Computed values

When InMe3 adsorbed on 4H-SiC(000-1), with one H on each top C atom (1.02 intact molecules per nm²) is calculated with r2SCAN+rVV10, the shortest nonbonded distance from adsorbate In to surface H is 2.92 Å.